Calculated properties

a free-standing (-101) film of 8 cation layers cut from monoclinic (P21/c) Hf0.5Zr0.5O2, Hf and Zr in alternate planes, with 1 H2O taken up on each face per 35 Å² cell | LDA on r²SCAN+rVV10 geometries (remark: not checked against measurements) | energy relative to the bulk monoclinic (P21/c) phase and free H2O at 0 K: 208.8 meV per cation
free-standing (112) slab of tetragonal (P42/nmc) ZrO₂ with 8 cation layers, indices for (a, b, c) = (3.6, 3.6, 5.2) Å, 4 H₂O(ads) per 37 Å² on each side | r²SCAN+rVV10 (remark: not checked against measurements; it may have no barrier to the lower form; only metastable) | energy relative to the bulk monoclinic (P21/c) phase and free H2O at 0 K: -118.9 meV per cation | energy above the lowest structure found for this film: 39 meV per cation
free-standing (100) slab of tetragonal (P42/nmc) HfO₂ with 8 cation layers, indices for (a, b, c) = (3.6, 3.6, 5.2) Å, 3 H₂O(ads) per 37 Å² on each side | PBEsol on r²SCAN+rVV10 geometries (remark: not checked against measurements; it may have no barrier to the lower form; only metastable) | energy relative to the bulk monoclinic (P21/c) phase and free H2O at 0 K: 42.4 meV per cation